the Y-Rh-Al compound YRh4Al8 [I4/mmm, #139] was studied in r2SCAN, where its Bader volume averaged over Y sites equals 15.1 Å³, its Bader volume averaged over Rh sites equals 27.1 Å³ and its Bader volume averaged over Al sites equals 9.8 Å³.